Computed values

Crystal; Space group; Case; Method; Lowest ω_opt(Γ) (< 0 if imaginary) [cm⁻¹]
NiPt3Si4; Pm; -; SevenNet-0 (machine-learned potential); 35.29
In3AlSb2As2; C2; -; PET-OMAD-S (machine-learned potential); 45.02
NaRuO2; R-3m; [0001] axis strained uniaxially by -1.5%; DFT (PBE); 178.4
Zn5Hg2SeTe6; Imm2; -; PET-MAD-S 1.6+D3(BJ) (machine-learned potential); 22.11